Computed values

r2SCAN gives Bi2P3N7 (P-421m) a density ρ of 6.92 g/cm^3, a decomposition energy (negative if stable) of 47 meV atom⁻¹ and a cohesive energy per atom of 4.26 eV atom⁻¹.
r2SCAN gives PaFeSb (F-43m) a density ρ of 10.63 g/cm^3, a decomposition energy (negative if stable) of 91 meV atom⁻¹ and a cohesive energy per atom of 4.85 eV atom⁻¹.
r2SCAN predicts that Hf6CO (P-31c, trigonal) has a density ρ of 12.94 g/cm^3, a decomposition energy (negative if stable) of 43 meV atom⁻¹, a cohesive energy per atom of 7.13 eV atom⁻¹ and a density of states at the Fermi energy of 0.23 per eV per atom.
rev-vdW-DF2 predicts that Bi5Sb3C6H12Te10Cl4 (P1, triclinic) has a density ρ of 5.34 g/cm^3.
r2SCAN gives Ba3Ru4O12 (Im-3m) a density ρ of 6.75 g/cm^3, a decomposition energy (negative if stable) of 109 meV atom⁻¹, a cohesive energy per atom of 5.20 eV atom⁻¹ and a density of states at the Fermi energy of 0.24 per eV per atom.
r2SCAN predicts that CrVO4-type InPO4 has a density ρ of 4.78 g/cm^3, a decomposition energy (negative if stable) of -60 meV atom⁻¹ and a cohesive energy per atom of 5.09 eV atom⁻¹. Measurements on InPO4 (Cmcm) find a density of 4.9 g/cm³.
r2SCAN+rVV10 predicts that La4Ru2Cl (R-3m, rhombohedral) has a density ρ of 6.44 g/cm^3, a decomposition energy (negative if stable) of 41 meV atom⁻¹, a cohesive energy per atom of 5.27 eV atom⁻¹ and a density of states at the Fermi energy of 0.37 per eV per atom.
r2SCAN+rVV10 predicts that TiMo2Te6 (Cm, monoclinic) has a density ρ of 7.12 g/cm^3, a decomposition energy (negative if stable) of 96 meV atom⁻¹, a cohesive energy per atom of 3.90 eV atom⁻¹ and a density of states at the Fermi energy of 0.54 per eV per atom.
PBEsol predicts that Zr3PtAl2N (Fd-3m, cubic) has a density ρ of 8.11 g/cm^3, a decomposition energy (negative if stable) of -102 meV atom⁻¹ and a density of states at the Fermi energy of 0.41 per eV per atom.
r2SCAN gives MnSi3P5 (P1, triclinic) a density ρ of 3.43 g/cm^3 and a decomposition energy (negative if stable) of 61 meV atom⁻¹.
r2SCAN predicts that Sc5CN4 (I4/m) has a density ρ of 4.17 g/cm^3, a decomposition energy (negative if stable) of 100 meV atom⁻¹, a cohesive energy per atom of 6.45 eV atom⁻¹ and a density of states at the Fermi energy of 0.28 per eV per atom.
r2SCAN+rVV10 predicts that NdYIn2O6 (P31m, trigonal) has a density ρ of 6.43 g/cm^3 and a decomposition energy (negative if stable) of 16 meV atom⁻¹.
r2SCAN predicts that Hf6O (P-31c, trigonal) has a density ρ of 13.28 g/cm^3, a decomposition energy (negative if stable) of -20 meV atom⁻¹, a cohesive energy per atom of 6.72 eV atom⁻¹ and a density of states at the Fermi energy of 0.41 per eV per atom.
r2SCAN gives Sr4Ti3Nb2O15 (R-3m, rhombohedral) a density ρ of 5.04 g/cm^3, a decomposition energy (negative if stable) of 31 meV atom⁻¹ and a cohesive energy per atom of 6.48 eV atom⁻¹.
r2SCAN+rVV10 predicts that MnAlSi (C2/c, monoclinic) has a density ρ of 4.99 g/cm^3 and a cohesive energy per atom of 4.25 eV atom⁻¹.
r2SCAN gives FeCoP2 (P2_1/m, monoclinic) a density ρ of 6.56 g/cm^3, a decomposition energy (negative if stable) of 15 meV atom⁻¹, a cohesive energy per atom of 4.52 eV atom⁻¹ and a density of states at the Fermi energy of 0.23 per eV per atom.